[optB88-vdW] ZrTi3O8 [Cm]: calculated band gap = 2.95 eV
[r2SCAN+rVV10] W2TiMoTe8 [Pmm2], neutral W vacancy (site 1 of 2), 24-atom cell: density of states within about 0.4 eV of the Fermi level = 0.621 states/eV per atom
[PBEsol+DMFT] CoFeMn14 [No. 123]: largest lasting moment of a d shell in the paramagnet = 0.684 μB, largest instantaneous moment of a d shell = 2.147 μB
[r²SCAN] Y2Ir2O7 [Fd-3m], P substituting for O (next to 2 Ir), 1 in 28: density of states within about 0.4 eV of the Fermi level = 0.409 states/eV per atom
[PBEsol] CuAu4 [No. 139], neutral V_Au center (next to 8 Au and 4 Cu), 25-atom host supercell, Au-rich regime: formation energy = 1.02 eV
[OFR2] wurtzite indium phosphide [No. 186], As_P center, on 1 of 18 sublattice sites (remark: doubtful: it includes the strain energy of another functional's geometry): substitution energy = 0.06 eV
[HSE06] ZnCu6 [No. 148], (10-11) face, d_slab = 12.7 Å (remark: doubtful: it includes the strain energy of another functional's geometry): surface energy = 1.58 J/m2
[r²SCAN] Al3Ga2ScN6 [No. 156], P_N center (site 4 of 6), on 1 of 18 sublattice sites: lattice constant a = 3.234 Å, lattice constant c = 15.65 Å, mean distance from the doped site to its 4 nearest neighbours = 2.246 Å, change in volume per atom = 3.915 %
[SevenNet-0 (machine-learned potential)] GdPd4In [F-43m]: volume = 18.5 Å³/atom
[rVV10] ReWS4 [No. 59], 2D slab, thickness of 3 layers: density of states within about 0.2 eV of the Fermi level = 0.494 states/eV per atom
[r2SCAN+D3(BJ)] Ra2TlTaO6 [Fm-3m] (remark: doubtful: it includes the strain energy of another functional's geometry): formation energy = -2.66 eV/atom
[PBEsol] TcCs2Br4I2 [No. 139], (100) face, d_slab = 3.9 Å (remark: doubtful: the average over energy may be far from the value at the Fermi level itself, and can even change the other way): density of states within about 0.2 eV of the Fermi level = 1.816 states/eV per atom
[LDA (VWN)] GaPtTi [No. 194], Ta_Ti center, on 1 of 12 sublattice sites: density of states within about 0.4 eV of the Fermi level = 0.676 states/eV per atom
[WC] barium yttrium oxide [No. 227]: formation energy = -3.49 eV/atom
[rev-vdW-DF2] Ba3SnN [P63/mmc], (11-20) surface, 15.1 Å film (remark: doubtful: it includes the strain energy of another functional's geometry): surface energy = 0.54 J/m2
[HSE06] wolframite-type indium niobate, (010) face, d_slab = 11.6 Å: calculated band gap = 4.86 eV
[r²SCAN] Ag2MgBa3 [No. 123], (110) face, d_slab = 8.6 Å: work function = 2.42 eV
[r²SCAN] Cu2Pt [No. 164], (10-10) face, d_slab = 9.2 Å: work function = 4.98 eV
[PBEsol+DMFT] Mn2HfP2, slab cut parallel to the (100) plane, roughly 8 angstroms thick, using the ordered phase's crystallographic axes, outermost manganese atoms replaced by iron: largest lasting moment of a d shell in the paramagnet = 0.497 μB, largest instantaneous moment of a d shell = 1.839 μB, mass enhancement of the quasiparticles = 1.516
[MS-B86bl] copper germanium selenide [No. 8]: density of states within about 0.4 eV of the Fermi level = 0.183 states/eV per atom
[mBEEF] Ba2Ca2SbBiS [I4mm], (100) surface, 10.4 Å film (remark: doubtful: it includes the strain energy of another functional's geometry): surface energy = 0.51 J/m2
[r2SCAN+rVV10] YNi2Al2 [I4/mmm]: formation energy = -0.59 eV/atom
[r²SCAN] Rh6ZrGe4 [No. 187]: formation energy = -0.68 eV/atom
[r²SCAN] In5CoLa [No. 123], Pd_Co center, on 1 of 4 sublattice sites: lattice constant a = 4.665 Å, lattice constant c = 7.644 Å, mean distance from the doped site to its 8 nearest neighbours = 2.808 Å, change in volume per atom = 1.441 %